First-principles data

Compound; Case; Functional; Remark; Result
bare amorphous InGaZnO4; Cl atom (bonded to In) of intact adsorbed InCl3, coverage 0.86 per nm²; PBEsol ΔSCF on r2SCAN+rVV10 geometries; "its lab check passed, but had no case like this; one small patch, and a learned potential made the glass"; Cl 2p3/2 binding energy (referenced to the vacuum level of the adsorbate-free surface, calibrated to one measured line) 204.15 eV
a-SiO2 with a surface OH coverage of 4.1 per nm²; "reaction O-H* + HfI4 → O-HfI3* + HI at a full inhibitor layer of trimethoxy(propyl)silane (bound by Si(nPr)(OMe)3 + H* → SiC5H13O2* + CH4O; 2.8 per nm²), supercell area 1.45 nm², p_gas = 10 Pa"; transition-state theory on HSE06-D3(BJ)//r2SCAN+rVV10; "not checked against measurements; one patch of a glass that a learned potential made; the slab has a lower form; with estimated vibrations"; "log10 of the net rate per site in s⁻¹ at 150 °C, ignoring competing reactions -13.2; log10 of the net rate per site in s⁻¹ at 250 °C, ignoring competing reactions -10.9; log10 of the net rate per site in s⁻¹ at 350 °C, ignoring competing reactions -9.3"